Calculated properties

crystal & symmetry & method & result \\
\hline
monoclinic ZrICl & C2/m, monoclinic & r²SCAN+rVV10 & valence-band DOS effective mass 1.79 m_0; energy separation between the highest and second-highest valence bands at the VBM k-point 0.47 eV; minimum splitting between the top two valence bands near the VBM 0.23 eV; e–h directional contrast 22.4; mean effective mass m* of the heavier charge carrier 1.19 m_0 \\
tetragonal Tl2PtTiS4 & I4/mcm, tetragonal & PBE & valence-band DOS effective mass 1.032 m_0; energy separation between the highest and second-highest valence bands at the VBM k-point 0.63 eV \\
cubic Cs2TlScCl6 & Fm-3m, cubic & r2SCAN & valence-band DOS effective mass 1.944 m_0; energy separation between the highest and second-highest valence bands at the VBM k-point 0.93 eV; heavier-to-lighter carrier mean effective mass ratio 9.23; mean effective mass m* of the heavier charge carrier 7.72 m_0 \\
monoclinic BiPdNbO5 & Pm, monoclinic & r²SCAN+rVV10 & valence-band DOS effective mass 6.35 m_0; energy separation between the highest and second-highest valence bands at the VBM k-point 0.75 eV; minimum splitting between the top two valence bands near the VBM 0.55 eV \\
hexagonal CsYTe2 & P6_3/mmc, hexagonal & r²SCAN+rVV10 & valence-band DOS effective mass 2.47 m_0; energy separation between the highest and second-highest valence bands at the VBM k-point 0.00 eV; minimum splitting between the top two valence bands near the VBM 0.00 eV \\
monoclinic CdGeSiO5 & C2/c, monoclinic & a calculation of effective masses (r²SCAN on HSE06's structure, without spin-orbit coupling) & valence-band DOS effective mass 10.78 m_0; effective hole mass mh* along the direction of largest mass 36.5 m_0; minimum splitting between the top two valence bands near the VBM 0.09 eV \\
rhombohedral Zn2P2Se6 & R-3, rhombohedral & r2SCAN & valence-band DOS effective mass 3.35 m_0; energy separation between the highest and second-highest valence bands at the VBM k-point 0.65 eV; minimum splitting between the top two valence bands near the VBM 0.34 eV; hole effective mass averaged in the layer plane 0.50 m_0 \\
rhombohedral ScInSi2Te6 & R3, rhombohedral & r2SCAN & valence-band DOS effective mass 5.93 m_0; energy separation between the highest and second-highest valence bands at the VBM k-point 0.30 eV; minimum splitting between the top two valence bands near the VBM 0.00 eV; n-type Nv*K* 10.1 \\